Computed values

Q: What does PBEsol on HSE06 geometries give for iron at an interstitial site (Fe_i) in beta-trisilicon tetranitride (charge -2, spin 1, about Cs symmetry, nucleus: Si with 4 N at 1.71 to 1.74 Å, 3.69 Å from the atom with the most spin, mean of 2 alike) (remark: the isotropic part lacks core polarization)?
A: The ²⁹Si isotropic hf coupling (Axx + Ayy + Azz)/3 is 4.12 MHz and the anisotropic ²⁹Si hyperfine constant b (A∥ = a + 2b) is -0.42 MHz.